Calculated properties

BiIn$_{2}$Se$_{4}$ in #74, substitutional lead impurity at the indium site (6-fold site), site fraction 1/8; HSE; density of states within about 0.4 eV of the Fermi energy 0.159 states/eV per atom
Cr5Rh in P4/mmm, (101) surface, 10.8 Å film; GGA-PBEsol (remark: doubtful); density of states within about 0.2 eV of the Fermi energy 1.036 states/eV per atom; near-E$_{F}$ spin polarization 19.96 %; maximum spin magnetic moment on a single atom 2.615 μ_B